DFT results

[r²SCAN] Zn4NiP7 [P1], close pair (remark: doubtful: the reference from which the result counts may be unsound): pair interaction energy E_int (negative values indicate attraction) = -1.539 eV
[r²SCAN] FeCoPt2 [Cm], (010) surface, 6.7 Å film (remark: doubtful: it includes the strain energy of another functional's geometry): γ_surf = 2.1 J/m²